Calculated properties

Compound & Symmetry & Theory & Volume per atom [Å³/atom] \\
\hline
MgZnO2 & R-3m & r2SCAN+rVV10 & 9.4 \\